Calculated properties

With r²SCAN+rVV10, we obtain for wurtzite ZnO containing 25 at.% beryllium relative to total cations ((0001) film, biaxial strain ε = 0%, one quasi-random cation arrangement in a Zn36Be12O48 cell) a Q_Bader(Zn), mean of 1.29 e, a Q_Bader(Be), mean of 1.76 e and a Q_Bader(O), mean of -1.40 e.
With r²SCAN+rVV10, we obtain for wurtzite Zn0.67Mg0.33O with Sr on 8.33% of the cation sites (stress-free, one quasi-random Zn28Mg16Sr4O48 cell) a Q_Bader(Zn), mean of 1.27 e, a Q_Bader(Mg), mean of 1.73 e, a Q_Bader(Sr), mean of 1.53 e and a Q_Bader(O), mean of -1.44 e.